DFT results

ordered AlSb0.5As0.5 (P-4m2, No. 115), Cr_{i} defect, ordered alloy by r2SCAN+rVV10 => distance from the Cr atom to its nearest neighbour, Al (charge +2) 2.77 Å
platinum dialuminide (Fm-3m, No. 225), O_{i} defect, energetically most favorable site, gaseous O2 as the O reservoir by RPBE on rescaled r2SCAN geometries (remark: not checked against measurements; the lowest interstitial has a host atom off its site, which may take a high barrier to reach; in the undisturbed crystal it would dissolve less, bind to vacancies more strongly and perhaps move faster) => solution energy (without zero-point energy) -1.73 eV, solution energy (with zero-point energy from r2SCAN) -1.71 eV
amorphous Si3N4 surface terminated with 4.3 NH2 and 4.3 NH groups per nm², band of the antisymmetric N-H stretch of NH2 bonded to Si (the higher in wavenumber of 2 such; one mode per cell) at the reacting site before the step N-H* + HfCl4 → N-HfCl3* + HCl, simulation cell of 1.2 nm² by rev-vdW-DF2 (remark: one small patch, and a learned potential made the glass) => mean length of the stretching bonds 1.020 Å
low-density a-InGaZnO4 model with ρ = 5.24 g·cm⁻³, In atom (bonded to 6 O; 3.39 Å from the defect) at an O vacancy with one H 2.1 Å away (charge -1; as H on metal; the missing O was bonded to 2 Ga and 1 Zn; the metals nearest to the vacant site are Ga at 1.4 Å, Ga at 1.4 Å, Zn at 1.9 Å, Ga at 3.8 Å and In at 3.8 Å) by r²SCAN (remark: such values missed their lab check, which had only other elements; a learned potential made the glass; metals trap two of the electrons, and in HSE06 such forms are almost never as stable as charge +1) => quadrupole coupling C_Q of ¹¹⁵In -128 MHz, field-gradient asymmetry η 0.87
boron phosphide (F-43m, No. 216), sodium interstitial at a coherent twin boundary (CTB) lying on (111), rotation-type twin, total supercell charge +1 by r2SCAN (VASP) (remark: not checked against measurements; uncertain by about 0.005 eV from the potential step across the fault) => segregation energy (on the lowest site in the fault, negative if bound, from the side of the polar fault on which the guest's energy is lower) -1.002 eV
In2O3:Zr (Ia-3, [Zr] = 4.8×10²⁰ cm⁻³, 1.56% of In sites), periodic array of neutral dopants, site beside 6 O, at the undoped r2SCAN lattice, a competing form, moved to the site beside 6 O, site symmetry -3 by r²SCAN (remark: not checked against measurements) => energy relative to the preferred form with site symmetry 2 0.20 eV, mean nearest-neighbor distance of Zr 2.117 Å, displacement of Zr from the lattice site 0.00 Å
heavily In-doped diamond (Fd-3m, doping concentration 2.8 × 10²¹ cm⁻³, 1.56% of C lattice sites), regularly spaced neutral dopants, constrained to the pristine r2SCAN cell by r²SCAN => mean linear lattice strain if the cell were freed 1.540 %, linear lattice strain per dopant density 5.56 Å³
α-cristobalite SiO2(101) slab bearing 4.9 single silanols (≡Si-OH) per square nanometer of surface, loss peak (mostly the O-H stretch of OH bonded to Hf; the higher in wavenumber of 2 such) in the infrared difference spectrum (after less before, reacting groups only, field normal to the surface, 20 cm-1 line width) of the step O-HfCl(OH)2* + H2O → O-Hf(OH)3* + HCl (earlier: HfCl4 binds at O-H and loses Cl as HCl, then H2O replaces the grafted group's Cl with OH, releasing HCl (twice)), simulation cell of 1.6 nm² by r2SCAN+rVV10 (remark: not checked against measurements; the product may have lower forms) => infrared intensity lost (per cell, as that of one line of the same height) 4.3 km/mol
metathesis reaction ZrHF3 + SiH4 → ZrH2F2 + SiH3F in the gas phase by ωB97X-D3(BJ) => Zr-H distance (new bond in the first product) 1.85 Å, Zr-H Mayer bond order (new bond in the first product) 0.96, Hirshfeld charge on the Zr in the first product 0.87 e, Si-F distance (new bond in the second product) 1.61 Å, Si-F Mayer bond order (new bond in the second product) 1.06, Hirshfeld charge on the Si in the second product 0.43 e
amorphous In-Ga-Zn oxide (In:Ga:Zn = 1:4:1), Ga atom (bonded to 4 O at 1.79 to 1.96 Å), defect-free, quenched sample 7 by r2SCAN with semicore states (remark: such values missed their lab check; a learned potential made the glass) => quadrupole coupling C_Q of ⁷¹Ga 31.8 MHz
(0001)-oriented α-Al2O3 with a hydroxylated surface (15.3 bridging OH sites/nm²), ordered monolayer of the aminosilane C15H33NSi (O-H* + R-SiMe2(NMe2) → O-SiMe2R* + HNMe2, R = undec-10-enyl), surface density 2.04 molecules per nm², 2 in each cell by BEEF-vdW on rev-vdW-DF2 geometries (remark: this kind of calculation missed its lab check; such changes were mostly too negative) => change in work function on coating (the step in the vacuum level, with no band bending) 0.54 eV
reaction 2 RuH2(PF3)4(g) + 3 SiHCl3(g) + H2(g) → Ru2Si3(s) + 8 PF3(g) + 9 HCl(g) by r2SCAN+rVV10//rev-vdW-DF2 (remark: this method missed its lab check, putting depositions too far uphill) => reaction free energy with each gas at 1 bar (300 °C) 0.33 eV
a 6-atom Mg cluster on Si(111), with one CH3 on each top Si atom, lowest flat-lying form by r2SCAN+rVV10 => shortest Mg-Mg distance within the cluster 3.17 Å, shortest distance to a surface H atom 3.26 Å, net Bader charge on the cluster 0.22 e, net Hirshfeld spin moment on the cluster 0.0 μB, adhesion energy against the free cluster frozen in this shape (positive if bound) 0.92 eV
amorphous In-Zn oxide (In:Zn = 5:1), In atom (bonded to 6 O; to 5 O without the defect; 2.82 Å from the defect) at interstitial H (charge +1; as a hydroxyl; nearest metals In at 2.7 Å, Zn at 2.7 Å, In at 2.8 Å, In at 2.9 Å and In at 3.2 Å) by HSE06 on r2SCAN geometries (remark: such values missed their lab check, which had only other elements; a learned potential made the glass; includes a lasting rearrangement of the glass) => quadrupole coupling C_Q of ¹¹⁵In 356 MHz
interstitial H in amorphous In-Si oxide (In:Si = 14:1), 152-atom sample no. 2, Fermi level at the conduction band minimum, against ½H2 by DD-PBE0 (remark: a learned potential made the glass; not checked against measurements; includes a lasting rearrangement of the glass) => formation energy at the most stable site (charge -1, as a hydroxyl beside two trapped electrons) -0.12 eV
Cu(CF2C(O)CHC(CF3)O) adsorbed on Al/Cu-terminated η2-CuAl(001) (axes b < c < a) by r2SCAN+rVV10//rev-vdW-DF2 (remark: the same calculation in rev-vdW-DF2 missed its lab check) => formation energy (against Cu(s), H2O(g), CH4(g), HF(g) and H2(g)) 8.29 eV